Computed values

Ca3In2As4 (Pnnm), +3% biaxial strain in the (010) plane, other dimensions held | PBEsol | mean nearest-neighbor separation: 2.802 angstrom | shortest As–X distance (X in the first shell): 2.684 angstrom | longest As–X distance (X = first-shell neighbor): 3.492 angstrom
orthorhombic Zn₄Ga₇Al (Amm2), at the lattice parameters of Au₄Ga₇Al | PBEsol | mean nearest-neighbor separation: 2.627 angstrom | mean distance d_avg of the 8 nearest atoms from the Zn site: 2.636 angstrom
orthorhombic AuCu₂Sn (Pmmn), shear strain of +2.25% between the [001] and [010] directions | r²SCAN | mean nearest-neighbor separation: 2.692 angstrom | shortest Sn–X distance (X in the first shell): 2.749 angstrom | longest Sn–X distance (X = first-shell neighbor): 2.991 angstrom
famatinite-type Cu₃AsSe₄, +3% uniaxial deformation along [100], cell otherwise fixed | r²SCAN | mean nearest-neighbor separation: 2.416 angstrom | shortest As–X distance (X in the first shell): 2.477 angstrom | longest As–X distance (X = first-shell neighbor): 2.477 angstrom
gamma-GaSe, (0001)-plane biaxial strain: +3%, cell clamped out of plane | PBE+D3(BJ) | mean nearest-neighbor separation: 2.490 angstrom | shortest Ga–X distance (X in the first shell): 2.463 angstrom | longest Ga–X distance (X = first-shell neighbor): 2.518 angstrom
tetragonal SrFe₂As₂ (I4/mmm), at the lattice parameters of CaFe₂As₂ | PBEsol | mean nearest-neighbor separation: 2.437 angstrom | mean distance d_avg of the 16 nearest atoms from the Sr site: 3.169 angstrom
tetragonal Li₃Ti₈O₁₆ (P-4m2), +3% uniaxial deformation along [001], cell otherwise fixed | PBEsol | mean nearest-neighbor separation: 1.981 angstrom | shortest Ti–X distance (X in the first shell): 1.951 angstrom | longest Ti–X distance (X = first-shell neighbor): 2.038 angstrom
cubic GaPb₂BiO₆ (Fm-3m), at the lattice parameters of ScPb₂BiO₆ | PBE | mean nearest-neighbor separation: 2.228 angstrom | mean distance d_avg of the 6 nearest atoms from the Ga site: 2.030 angstrom
monoclinic BeHgZn₂Te₄ (Pm), (001)-plane biaxial strain: +4.5%, cell clamped out of plane | PBEsol | mean nearest-neighbor separation: 2.626 angstrom | shortest Hg–X distance (X in the first shell): 2.821 angstrom | longest Hg–X distance (X = first-shell neighbor): 2.858 angstrom
trigonal MgZn₃O₄ (P3m1), -3% uniaxial deformation along [0001], cell otherwise fixed | PBEsol | mean nearest-neighbor separation: 1.955 angstrom | shortest Mg–X distance (X in the first shell): 1.945 angstrom | longest Mg–X distance (X = first-shell neighbor): 1.964 angstrom
NiAs-type MoN (P6₃/mmc), shear strain of +4.5% between the [11-20] and [0001] directions | PBEsol | mean nearest-neighbor separation: 2.119 angstrom | shortest N–X distance (X in the first shell): 2.119 angstrom | longest N–X distance (X = first-shell neighbor): 2.203 angstrom
trigonal HgCdS₂ (P3m1), at the lattice parameters of HgZnS₂ | PBEsol | mean nearest-neighbor separation: 2.426 angstrom | mean distance d_avg of the 4 nearest atoms from the Cd site: 2.424 angstrom